DFT results

Formula & Symmetry & Method & Remark & Result \\
\hline
Pr4N3Br & P63/mmc & r2SCAN & - & phonon-limited resistivity at 300 K along the best direction in r2SCAN 280.29 μΩ cm \\
SbS$_2$ & P2$_1$ & r2SCAN+rVV10 & - & shear modulus 17 GPa; Young's modulus 39 GPa \\
Hf-Mn-Ni compound Hf$_2$Mn$_3$Ni & R$\bar{3}$m & r2SCAN & - & shear modulus 92 GPa; Young's modulus 218 GPa \\
La-Pt-Bi compound La$_4$Pt$_2$Bi & Cmcm & r2SCAN+rVV10, for the best-conducting or the mean polarisation & above a zero of ε1 at 0.35 eV that is too damped to count & energy of the lowest plasmon for the best-conducting or the mean polarisation 11.98 eV \\
CaFe3Al9 & C2/m & Meep, on r2SCAN & - & contrast of the mask's dense lines 91.3 %; mask's difference in best focus between two pitches 13.9 nm \\
HfZr5N4 & C2/m & r2SCAN with the coupling to phonons & - & Sommerfeld coefficient γ in r2SCAN 17.08 mJ/(mol K²) \\
Y4Hf3O12 & P-1 & r2SCAN & - & volume 13.1 Å³/atom \\
Zr-Al compound Zr$_5$Al$_3$ & I4/mcm & r2SCAN & the magnetic order is undecided & largest atomic moment 0.36 μB; magnetisation 0.18 T; size of the spin polarisation at Fermi level 31 %; lead of parallel spins over the best other order 0.0 meV per magnetic atom \\